Crystal; Space group; System; Theory; Remark; Result
tetragonal NbAl3 (niobium trialuminide); I4/mmm; D022 lattice held at a constant hydrostatic tension of 2 GPa and strained in tension along [100], other stresses relaxed, stress and strain counted from the hydrostatically loaded state; r2SCAN; -; "transverse strain ε_[010] under an applied tensile strain of 1% -0.3 %; transverse strain ε_[010] under an applied tensile strain of 2.5% -0.8 %; transverse strain ε_[010] under an applied tensile strain of 5% -1.6 %; transverse strain ε_[010] under an applied tensile strain of 7.5% -2.3 %; transverse strain ε_[010] under an applied tensile strain of 10% -3.1 %; transverse strain ε_[010] under an applied tensile strain of 12.5% -3.9 %"
cubic BAs (boron arsenide); F-43m; compressed along the [110] axis, cell otherwise free to relax; r2SCAN; -; "strain perpendicular to both the compression axis and [001] at 12% axial shortening 0.3 %; strain perpendicular to both the compression axis and [001] at 14% axial shortening 0.6 %; strain perpendicular to both the compression axis and [001] at 16% axial shortening 1.5 %; strain perpendicular to both the compression axis and [001] at 18% axial shortening 2.6 %; strain perpendicular to both the compression axis and [001] at 18.5% axial shortening 3.3 %; strain perpendicular to both the compression axis and [001] at 20% axial shortening 4.5 %"
cubic AlAs (aluminum arsenide); F-43m; uniaxial tension along [100] superimposed on a constant hydrostatic tensile stress of 2 GPa, other stress components relaxed, stress and strain relative to the hydrostatic state; r2SCAN; -; "transverse strain ε_[010] under an applied tensile strain of 30% -4.0 %; transverse strain ε_[010] under an applied tensile strain of 32.5% -4.0 %; transverse strain ε_[010] under an applied tensile strain of 35% -4.4 %; transverse strain ε_[010] under an applied tensile strain of 37.5% -4.7 %; transverse strain ε_[010] under an applied tensile strain of 40% -5.6 %"
tetragonal TiAl (titanium aluminide); P4/mmm; CuAu-type (L1_0), uniaxial-stress compression along [110]; r2SCAN; -; strain perpendicular to both the compression axis and [001] at 12% axial shortening 1.1 %
Mo (molybdenum); Im-3m; periodically ordered alloy containing 1 Se_Mo per 16 Mo lattice sites, Mo15Se cell in Pm-3m, no net charge, uniaxial-stress tension in [100], other stress components zero; r2SCAN; -; "transverse strain ε_[010] under an applied tensile strain of 1% -0.3 %; transverse strain ε_[010] under an applied tensile strain of 2.5% -0.7 %; transverse strain ε_[010] under an applied tensile strain of 5% -1.5 %; transverse strain ε_[010] under an applied tensile strain of 7.5% -2.1 %; transverse strain ε_[010] under an applied tensile strain of 10% -2.9 %; transverse strain ε_[010] under an applied tensile strain of 12.5% -3.7 %"
cubic CoAl (cobalt aluminide); Pm-3m; [111] tensile test at a constant confining pressure of 8 GPa, other stresses relaxed, stress and strain measured from the hydrostatically compressed state; r2SCAN; run without spin, though a magnetic state lies lower at the highest stress; "transverse strain ε⊥ orthogonal to [1-10] and the load under an applied tensile strain of 30% -5.7 %; transverse strain ε⊥ orthogonal to [1-10] and the load under an applied tensile strain of 32.5% -6.2 %"
hexagonal Os (osmium); P63/mmc; stretched along [10-10], otherwise unconstrained; r2SCAN; past the first instability in r2SCAN; "transverse strain ε⊥ orthogonal to [-12-10] and the load under an applied tensile strain of 15% -3.8 %; transverse strain ε⊥ orthogonal to [-12-10] and the load under an applied tensile strain of 17.5% -4.8 %; transverse strain ε⊥ orthogonal to [-12-10] and the load under an applied tensile strain of 20% -5.8 %"
tetragonal W5Si3 (pentatungsten trisilicide); I4/mcm; W5Si3 prototype, [001] tensile loading, all other stresses zero; r2SCAN; past the first instability in r2SCAN; "transverse strain ε_[100] under an applied tensile strain of 22.5% -4.4 %; transverse strain ε_[100] under an applied tensile strain of 25% -4.7 %; transverse strain ε_[100] under an applied tensile strain of 27.5% -5.0 %; transverse strain ε_[100] under an applied tensile strain of 30% -5.3 %; transverse strain ε_[100] under an applied tensile strain of 32.5% -5.6 %; transverse strain ε_[100] under an applied tensile strain of 35% -5.8 %"
Ru; P63/mmc; ordered alloy with Sc on 1 of 16 Ru sites, neutral Ru15Sc cell of symmetry P-6m2, in tension along [0001], other stresses relaxed; r2SCAN; run without spin, though a magnetic state lies lower at the highest stress; "transverse strain ε_[2-1-10] under an applied tensile strain of 1% -0.2 %; transverse strain ε_[2-1-10] under an applied tensile strain of 2.5% -0.6 %; transverse strain ε_[2-1-10] under an applied tensile strain of 5% -1.1 %; transverse strain ε_[2-1-10] under an applied tensile strain of 7.5% -1.5 %; transverse strain ε_[2-1-10] under an applied tensile strain of 10% -1.9 %; transverse strain ε_[2-1-10] under an applied tensile strain of 12.5% -2.4 %"
AlN; F-43m; in tension along [100], other stresses relaxed; r2SCAN; past the first instability in r2SCAN; "transverse strain ε_[010] under an applied tensile strain of 22.5% -4.3 %; transverse strain ε_[010] under an applied tensile strain of 25% -4.4 %; transverse strain ε_[010] under an applied tensile strain of 27.5% -4.5 %; transverse strain ε_[010] under an applied tensile strain of 30% -4.5 %; transverse strain ε_[010] under an applied tensile strain of 32.5% -4.4 %; transverse strain ε_[010] under an applied tensile strain of 35% -4.3 %"
cubic RuSi (ruthenium monosilicide); Pm-3m; [111] tensile test at a constant confining pressure of 4 GPa, other stresses relaxed, stress and strain measured from the hydrostatically compressed state; r2SCAN; -; "transverse strain ε_[1-10] under an applied tensile strain of 1% -0.4 %; transverse strain ε_[1-10] under an applied tensile strain of 2.5% -0.8 %; transverse strain ε_[1-10] under an applied tensile strain of 5% -1.6 %; transverse strain ε_[1-10] under an applied tensile strain of 7.5% -2.2 %"
cubic TiN (titanium mononitride); Fm-3m; [111] tensile test at a constant confining pressure of 8 GPa, other stresses relaxed, stress and strain measured from the hydrostatically compressed state; r2SCAN; past the first instability in r2SCAN; transverse strain ε_[1-10] under an applied tensile strain of 17.5% -3.3 %
IrSi; Pnma; MnP-type structure, axes b < a < c, in tension along [010], other stresses relaxed; r2SCAN; past the first instability in r2SCAN; transverse strain ε_[100] under an applied tensile strain of 30% -3.1 %
hexagonal ZnS (zinc sulphide); P63mc; WZ, [0001] tension, other σij = 0; r2SCAN; -; "transverse strain ε_[2-1-10] under an applied tensile strain of 13.3% -1.9 %; transverse strain ε_[2-1-10] under an applied tensile strain of 15% -1.7 %"